Simulation summary

Ag1 Ta5 [Cmmm, no. 65], (130) surface plane by r²SCAN → surface formation energy 2.44 J/m2
Br1 F2 In1 [Imma, no. 74] by G0W0 with spin-orbit coupling → calculated E_gap 3.10 eV
L10 PdAu, (201) surface plane by r²SCAN → workfunction 5.17 eV
I24 Mn13 Si2 [P-3, no. 147], (2-1-11) surface plane by r2SCAN+U+rVV10 → surface formation energy 0.24 J/m2
CsGaSe2-mC64 [C2/c] by the study of doping limits (r2SCAN, against HSE06's band edges) → p-type doping limit above the VBM -0.14 eV, E_CBM − E_pin for n-type doping 0.08 eV
As1 Bi1 Se3 [P2_1/c, no. 14] by HSE06 → calculated E_gap 1.13 eV
K1 Mn1 Se2 [I-4m2, no. 119] by r²SCAN → incompressibility 31 GPa
Se7 Ta3 [P-3, no. 147] by r2SCAN+rVV10 → ρ 7.63 g/cm³, ΔE vs. competing phases 37 meV per atom, cohesive energy (E_coh) 5.22 eV atom⁻¹
Ge5Te2S8 [P-4] by DD-r2SCANH with spin-orbit coupling → E_g^dir − E_g (DD-r2SCANH) 0.00 eV
chalcopyrite AgGaTe2 by r2SCAN+rVV10 → shear modulus G 17 GPa, elastic modulus (E) 47 GPa
As2 Co2 Cs1 Ni4 Si4 Th2 [I4/mmm, no. 139] by r²SCAN (remark: the magnetic order is undecided) → maximum local magnetic moment 0.93 μB, volume magnetization μ_0M 0.08 T, absolute value of the spin polarization at E_F 13 %, energy of the lowest non-ferromagnetic order relative to the ferromagnetic state 0.0 meV per magnetic atom
C11b NbSi2 by RPA on RPBE's orbitals, for r2SCAN's lowest face → surface energy in the random phase approximation 1.89 J/m2
As1 Cr1 O4 [Imma, no. 74] by HSE06 → calculated smallest direct gap 4.50 eV, ρ 4.14 g/cm³, ΔE vs. competing phases -78 meV per atom
As1 La1 Sr1 Te1 [R3m, no. 160] by HSE06+D3 → formation energy from the elements -1.83 eV atom⁻¹
Be3 N4 Ta2 [P6_3/mmc, no. 194], neutral v_N center by r²SCAN → net moment change per monovacancy (ΔM_vac) 1 μB
Sr3Cl2F4 [P4/nmm] by r2SCAN+rVV10 → total magnetic moment per atom 0.00 μB/atom